DFT results

substrate-free ZrO2 film 8 cation layers thick, cut parallel to the (010) plane of the antipolar Pbca crystal, indexed with a = 10.1 Å, b = 5.3 Å, c = 5.1 Å, no adsorbates by r2SCAN+rVV10 (remark: not checked against measurements) => average metal–oxygen bond distance for surface O bonded to 2 cations 1.96 Å, ⟨q_Bader⟩ of surface O_2c -1.21 e, average metal–oxygen bond distance for surface O bonded to 3 cations 2.10 Å, ⟨q_Bader⟩ of surface O_3c -1.33 e, average metal–oxygen bond distance for surface O bonded to 4 cations 2.26 Å, ⟨q_Bader⟩ of surface O_4c -1.38 e